Calculated properties

We ran PBEsol on Co substituting for Rh in Nb3Rh (Pm-3n) (1 in 8) and found that its substitutional energy is 0.90 eV.
When Sc3Mn2PdGe3 (scandium manganese palladium germanide) (Amm2, #38) is calculated with PBEsol (remark: not the ground state), the a-axis lattice constant is 3.850 Å, the b lattice parameter is 11.25 Å, the c is 6.652 Å, the calculated density is 6.559 g/cm³, the average distance from each atom to its closest neighbor is 2.567 Å and the minimum nearest-neighbour distance is 2.440 Å.
When intermetallic Ca5Mg (P-6m2, #187) is calculated with r2SCAN+D3(BJ)-ATM, the enthalpy of formation is 0.04 eV/atom.
We ran HSE06 on F_{O} (site 3 of 3) in KFeTi2O6 (potassium iron titanium oxide) (C2/c, #15) (sublattice concentration 1/24) (remark: not the ground state; doubtful) and found that its calculated widest DOS gap near the Fermi level EF is 1.870 eV.
We ran HSE06 on neutral v_{Sr} (4-fold site) in intermetallic Sr5Ag3 (Fmmm, #69) (32-atom host supercell, Sr-rich regime) (remark: doubtful: it includes the strain energy of another functional's geometry) and found that its defect formation enthalpy ΔHf is 0.66 eV.
We ran PET-OMAD-S (machine-learned potential) on the (101) surface of Mg5Zn4Al4 (I4/m) (3.8 Å film) and found that its surface formation energy is 0.96 J m⁻².
We ran rVV10 on HfZrV2S8 (C2/m) and found that its min. optical phonon freq. at Γ (imag. as negative) is -94.67 cm^-1.
When CsRbIn2O2 (cesium rubidium indium oxide) (Cm, #8) is calculated with HSE06, the atomic volume is 27.0 A^3/atom.
We ran PBEsol on a (110)-oriented intermetallic Zr4FeCu3 surface (P4/mmm, #123) (slab thickness = 6.8 Å) and found that its average distance from each atom to its closest neighbor is 2.662 Å, its film thickness (nucleus to nucleus) is 4.593 Å and its minimum nearest-neighbour distance is 2.515 Å.
When intermetallic MgYNiCu (F-43m, #216) is calculated with r2SCAN, the a-axis lattice constant is 6.528 Å, the calculated density is 5.623 g/cm³, the average distance from each atom to its closest neighbor is 2.827 Å and the minimum nearest-neighbour distance is 2.827 Å.
When Al substituting for Zn in LiNbO3-type ZnGeO3 (R3c) (1 in 8) is calculated with MACE-MPA-0 (machine-learned potential), the substitutional energy is -3.63 eV.
When Nb3Mo3Si2 (niobium molybdenum silicide) (R32, #155) is calculated with HSE06, the atomic volume is 15.3 A^3/atom.
We ran HSE06 on a neutral La vacancy in a sheet of LaHI2 (64-atom cell) and found that its out-of-plane distance between the outermost atoms is 4.389 Å, its mean outward displacement of first-shell atoms from the defect site is -0.316 Å and its largest displacement of a host atom is 0.316 Å.
We ran vdW-DF-C09 on MgPd3P (magnesium palladium phosphide) (P21/m, #11) (remark: doubtful: it includes the strain energy of another functional's geometry) and found that its enthalpy of formation is -0.55 eV/atom.
We ran LDA on Mo2Cr3C2 (molybdenum chromium carbide) (C2/m, #12) (remark: doubtful: it includes the strain energy of another functional's geometry) and found that its enthalpy of formation is -0.13 eV/atom.
When a (010) slab of HgZn3Te4 (mercury zinc telluride) (Cm, #8) (slab thickness = 10.9 Å) is calculated with HSE06, the calculated min. direct gap is 2.018 eV.
When intermetallic Ti3Mo2Pt (P4/mmm, #123) is calculated with LDA (remark: doubtful: it includes the strain energy of another functional's geometry), the enthalpy of formation is -0.44 eV/atom.
We ran PBEsol on a (010) slab of SrLaCuSe3 (strontium lanthanum copper selenide) (P21/m, #11) (slab thickness = 8.2 Å) and found that its ionization potential is 4.59 eV.
We ran BEEF-vdW on a (10-10)-oriented intermetallic HfAgZn surface (P-62m, #189) (slab thickness = 6.7 Å) and found that its calculated Eg is 0.00 eV.
When BeCdHg3S5 (beryllium cadmium mercury sulfide) (P1, #1) is calculated with HSE06, the calculated Eg is 1.51 eV.
We ran r2SCAN-L on BaAl4SeS6 (Pm, #6) (closely spaced dopants) (remark: doubtful: it includes the strain energy of another functional's geometry) and found that its binding energy Eb of the defect pair (negative for attraction) is 0.011 eV.
When the (311) surface of YbAl3 (Pm-3m) (7.6 Å film) is calculated with r2SCAN, the average distance from each atom to its closest neighbor is 2.782 Å, the film thickness (nucleus to nucleus) is 6.720 Å and the minimum nearest-neighbour distance is 2.674 Å.
We ran PET-OMat-S (machine-learned potential) on a (11-20) slab of YCuSi (yttrium copper silicide) (P-6m2, #187) (slab thickness = 8.1 Å) and found that its surface formation energy is 1.50 J m⁻².
We ran r2SCAN on A15 Nb3Al (Pm-3n, #223) and found that its electronic density of states near the Fermi level (within about 0.4 eV) is 1.209 states/eV per atom.
When intermetallic Sc4TiIn5 (P4/mmm, #123) is calculated with PET-OMat-S (machine-learned potential), the min. optical phonon freq. at Γ (imag. as negative) is 43.85 cm^-1.
When Sb_{S} in CrAg3S4 (chromium silver sulfide) (I-42m, #121) (sublattice concentration 1/16) is calculated with PBEsol, the substitutional energy is 1.57 eV.
We ran PBEsol+DMFT on intermetallic VFeIrPt (Pmmm, #47) and found that its largest persistent d-electron local moment in the paramagnet is 1.275 μ_B and its largest equal-time local magnetic moment of any d shell is 2.188 μ_B.
When intermetallic FeCo3Ni8 (P-31m, #162) is calculated with PBEsol+DMFT, the largest persistent d-electron local moment in the paramagnet is 2.523 μ_B and the largest equal-time local magnetic moment of any d shell is 2.756 μ_B.
We ran HSE06 on neutral v_{Ge} in Fe4CoGe2 (iron cobalt germanide) (R-3m, #166) (28 atoms per supercell) (remark: doubtful) and found that its total spin magnetic moment of the cell is 52.31 μ_B.
When intermetallic Pd2CuAl3 (P-3m1, #164) is calculated with r2SCAN, the electronic density of states near the Fermi level (within about 0.4 eV) is 0.224 states/eV per atom.
When a (10-10)-oriented intermetallic Sc3IrGa5 surface (P-62m, #189) (slab thickness = 11.4 Å) is calculated with HISS, the work function φ is 3.67 eV.
When neutral Zn_{Pd} in intermetallic SrPdNiZn (R3m, #160) (32-atom cell, μi = μi(pure element)) is calculated with optPBE-vdW (remark: doubtful: it includes the strain energy of another functional's geometry), the defect formation enthalpy ΔHf is 0.52 eV.